Simulation summary

monoclinic PtZr4Si4 in C2/m, No. 12 was studied in DFT (r2SCAN), where its shear modulus equals 101 GPa and its Young's modulus equals 250 GPa. hexagonal Ga2CuSi2 in P6_3/mmc, No. 194 was studied in DFT (r2SCAN), where its net moment equals 0.0 μB per atom. Within r2SCAN+rVV10, monoclinic MnSb2Se5 in P2_1/c, No. 14 is found to have an energy of formation of -0.4 eV per atom. Nb2VO3 in P4/mmm was studied in DFT (r2SCAN), where its bulk modulus equals 242 GPa.